Simulation summary

| formula | space group | case | functional | remark | isotropic ⁹¹Zr hyperfine coupling a [MHz] |
|---|---|---|---|---|---|
| monoclinic ZrO2 | P21/c | Nb on Zr's site next to Sr on Zr's site, charge 0, spin 1/2, about C1 symmetry, nucleus: Zr with 7 O at 2.03 to 2.25 Å, 3.12 Å from the atom with the most spin | r²SCAN on HSE06 geometries | this charge is never the stable one; the isotropic part is numerically unsure by about 3 MHz; the isotropic part lacks core polarization; in a test radical the isotropic part was over 25% off the all-electron value | 4.41 |